First-principles data

| Crystal | Symmetry | Theory | Remark | Formation energy [eV/atom] |
|---|---|---|---|---|
| TaNb2S6H3 | Cm | SevenNet-0+D3(BJ) (machine-learned potential) | - | -0.94 |
| TaTi3CN3 | No. 123 | HSE06 | - | -1.51 |
| Ti4Si3C | Pm-3m | PET-MAD-S 1.6 (machine-learned potential) | - | -0.33 |
| Au4Pd6YCa | No. 71 | MACE-MPA-0 (machine-learned potential) | - | -0.48 |
| Cd3S2Se | Imm2 | HSE06 | - | -0.78 |
| FeMn2V3 | No. 123 | PBEsol | - | -0.28 |
| Al2Pd3NiMg2 | No. 107 | LAK | doubtful: it includes the strain energy of another functional's geometry | -0.62 |
| Ag2Ge4Sb5As | Cm | SevenNet-0 (machine-learned potential) | - | 0.09 |
| TlNaSe2S | No. 8 | SG4 | - | -0.35 |
| Cs2ZnSiTe4 | I-42m | HSE06 | - | -0.73 |
| SnZnPAs | No. 24 | r2SCAN | - | -0.26 |
| Nb2TaSb3 | No. 109 | r2SCAN | - | -0.15 |
| SrBa5S2Se4 | No. 12 | r2SCAN | - | -2.40 |
| AuK5P2 | No. 166 | PBEsol | - | -0.36 |
| P-AlTi3C | - | PBEsol | - | -0.65 |
| WSiC2 | No. 186 | AM05 | doubtful: it includes the strain energy of another functional's geometry | 0.32 |
| TiNb2Ru3 | P4/mmm | PBEsol | - | -0.37 |
| In2Si2TeS5 | No. 8 | r2SCAN | doubtful: it includes the strain energy of another functional's geometry | -0.64 |
| Cd2SeTe | No. 156 | PBEsol | - | -0.46 |
| Mo2Rh3Ni | P-6m2 | PET-OMat-S (machine-learned potential) | - | -0.08 |
| K2AlF5 | P4/mmm | r2SCAN+D3(BJ)-ATM | - | -3.54 |
| Zn3PbTeSeS2 | No. 6 | LDA | - | -0.52 |
| TiNb2Sn | P42/mmc | HSE06 | - | -0.27 |
| Al3MgCa2 | No. 166 | BLYP | - | -0.35 |